First-principles data

According to r2SCAN, Zr$_{2}$RuPdBi$_{2}$ (I-42d) (at 600 K) has a phonon thermal conductivity along the a axis of 4.1 W m⁻¹ K⁻¹, a lattice thermal conductivity along the b axis of 4.1 W m⁻¹ K⁻¹ and a lattice thermal conductivity along the c axis of 4.1 W m⁻¹ K⁻¹.

According to r2SCAN+rVV10, Ba$_{6}$TeSe$_{5}$ (C2/m) has a Ba RMS displacement per axis at 0 K of 0.041 Å, a Te RMS displacement per axis at 0 K of 0.041 Å and a Se RMS displacement per axis at 0 K of 0.047 Å.

According to r2SCAN, ScNbO$_{4}$ (scandium niobate) (Pnc2) has an E$_{f}$ of -3.35 eV atom⁻¹.

According to r2SCAN, ordered Mg$_{0.125}$Zn$_{0.875}$O (P3m1) has a Froehlich coupling parameter of the electron polaron of 0.854, an electron polaron binding energy E$_{p}$ of 62 meV, a polaron effective mass m*$_{p}$ (electron) of 0.27 m_e, a hole Fröhlich coupling constant of 2.26, a hole-polaron binding energy E$_{b}$ of 166 meV and a polaron-renormalized hole effective mass of 3.2 m_e.